Calculated properties

IrMnSi (Pnma) | r²SCAN | mean atomic volume: 14 Å3/atom
L12 Ag3Mg(221) | r²SCAN | surface energy per unit area: 1.0 J m⁻²